{"formula": "Ru substituting for Ni at the (111) twin boundary in MnP-type NiSi", "case": "one solute atom per 1.14 nm²", "xc": "RPBE", "remark": "not checked against measurements; the cut leaves faces that lie above the crystal's plain ones", "Rice-Wang change in work of separation per solute atom, solute at its most stable site on either fracture surface (negative if embrittling) [eV]": 0.19}
{"formula": "wurtzite AlN with 4.17% Li and 4.17% P on the cation sublattice", "case": "stress-free, single Al44Li2P2N48 special quasirandom structure, lowest-barrier path found without constraints for polarization reversal in 48 formula units", "xc": "r²SCAN", "remark": "not checked against measurements", "transition-state energy for polarization switching, relative to the initial polar state [meV per formula unit]": 83.5}
{"formula": "amorphous SiO2 with 4.1 OH per nm²", "case": "band of the Si-O stretch of O bonded to Hf and Si (mixed with the antisymmetric Hf-O stretch of O bonded to Hf and Si; the lower in wavenumber of 2 such; one mode per cell) at the reacting site before the step (O)2HfCl2* + H2O → (O)2HfCl(OH)* + HCl (earlier: HfCl4 binds at O-H and loses Cl as HCl, then the grafted group loses Cl as HCl to another O-H), 1.5 nm² cell", "xc": "HSE06-D3(BJ)", "remark": "such values missed their lab check in r2SCAN+rVV10; one small patch, and a learned potential made the glass", "harmonic vibrational frequency [cm⁻¹]": 1019}
{"formula": "Fe(s)", "sg": "Im-3m", "case": "etch reaction Fe(s) + 2 HCl(g) + CO(g) → FeCl2(CO)(g) + H2(g)", "xc": "r2SCAN+rVV10", "remark": "not checked against measurements", "overall ΔE per removed atom [eV]": -0.36}
{"formula": "Cl-doped wurtzite CdS (P6₃mc) with Cl on 2.78% of the S sites (5.5×10²⁰ cm⁻³)", "case": "periodically repeated neutral impurity, at the pure host's r2SCAN+rVV10 lattice constants, SOC not included", "xc": "TASK on r2SCAN geometries", "remark": "the same calculation in HSE06 missed its lab check", "Fermi energy measured from the top of the valence band [eV]": 3.535, "shift of the absorption edge to higher energy [eV]": 0.895, "optical effective mass of the conduction electrons [mₑ]": 0.400, "unscreened plasma frequency [eV]": 1.38}
{"formula": "fully H-covered Ge(111) surface (one terminal H per first-layer Ge)", "case": "band of the bend of GeH bonded to three Ge (10 modes per cell) at the reacting site before the step Ge-H* + SiMe3(NMe2) → Ge-SiMe3* + HNMe2, cell area 1.2 nm²", "xc": "rev-vdW-DF2", "remark": "not checked against measurements", "IR intensity per cell from the dynamic dipole normal to the surface [km/mol]": 0.0}
{"formula": "beta-Si3N4 (0001) (clean surface)", "case": "surface Si atom (bonded to 3 N, and to O of the adsorbate; 0.3 Å below the adsorbate-free surface's top heavy atom; Si-N 1.70 to 1.76 Å, Si-adsorbate O 1.77 Å) beside intact adsorbed CO2, adsorbed at a surface density of 0.67 × 10¹⁴ per cm²", "xc": "r2SCAN ΔSCF on r2SCAN+rVV10 geometries", "remark": "its lab check passed, but had no case like this; the surface is metastable, as it has a lower form", "EB(Si 2p3/2) (adsorbate-free surface E_vac = 0, calibrated to one experimental line) [eV]": 108.64, "ΔEB(Si 2p3/2) relative to the substrate line [eV]": 1.83, "initial-state term of ΔEB(Si 2p3/2) relative to the substrate line [eV]": 1.76, "core-hole screening contribution to the Si 2p3/2 BE shift relative to the substrate signal [eV]": 0.07}
{"formula": "amorphous Ga-Zn oxide (Ga:Zn = 5:1)", "case": "O atom (of a hydroxyl; neighbours Ga at 1.92 Å (which has 5 O), Ga at 1.95 Å (4 O); H at 0.989 Å; 0.99 Å from the defect) at interstitial H (charge +1; as a hydroxyl; nearest metals Ga at 2.4 Å, Ga at 2.4 Å, Ga at 2.4 Å, Ga at 2.5 Å and Ga at 2.9 Å)", "xc": "LAK with a full core hole on r2SCAN geometries", "remark": "such values missed their lab check; a learned potential made the glass", "O K-edge absorption onset shift relative to the same atom without the defect [eV]": 2.05, "O K-edge NEXAFS centroid shift referenced to the same atom without the defect [eV]": 0.77}
{"formula": "slab of Si(111) whose top-layer atoms are each capped with one H", "case": "etch step (*Si)3SiI + I2(g) → (*Si)2SiI2 + *SiI (I2 breaking the Si-Si back bond), 1.15 nm² surface cell", "xc": "RPBE//r2SCAN+rVV10", "remark": "not checked against measurements; a ligand bridges two atoms, which the equation doesn't show; other bonds change too", "ΔE_rxn from isolated reactants to product [eV]": 2.78}
{"formula": "clean Rh(111)", "case": "Cl atom (bonded to Si, and to Rh of the surface; one of 2 alike) of intact adsorbed SiMeCl3, adsorbed at a surface density of 1.01 × 10¹⁴ per cm²", "xc": "r2SCAN ΔSCF on r2SCAN+rVV10 geometries", "remark": "its lab check passed, but had no case like this; at best metastable, as a reacted form is lower", "Cl 2p3/2 binding energy (referenced to the Fermi level, calibrated to one measured line) [eV]": 200.24}
{"formula": "individual Au adatom on Mo(110) at +3% (tensile) in-plane biaxial strain", "xc": "transition-state theory on RPBE with r2SCAN+rVV10's prefactor", "remark": "not checked against measurements", "Γ_hop per path in the easiest direction at 25 °C [s⁻¹]": 1.5e+09, "Γ_hop per path in the easiest direction at 100 °C [s⁻¹]": 5.4e+09, "Γ_hop per path in the easiest direction at 250 °C [s⁻¹]": 2.3e+10}
{"formula": "corundum (aluminum(III) oxide)", "case": "Ta dopant on an Al site (TaAl), total magnetic moment 3 μB for q = -1 and 2 μB for q = -2", "xc": "r²SCAN", "remark": "from an extrapolated curve; such values missed their lab check", "relaxation energy in charge state -2, from the equilibrium geometry of charge state -1 [eV]": 2.78}